Simulation summary

Calculations on the reaction Ru(tmm)(CO)3 → Ru(tmm)(CO)2* + CO* (Ru(tmm)(CO)3 = tricarbonyl(trimethylenemethane)ruthenium) at a full inhibitor layer of phenylphosphonic acid (bound by PhPO3H2 → PC6H6O3* + ½ H2; 4.5 per nm²) on bare TiN(100) (1.78 nm² cell) with r2SCAN+rVV10 (remark: not checked against measurements; from a constrained structure, not a true saddle; its electronic state is in doubt) yield a reaction barrier from the adsorbed state of 4.23 eV.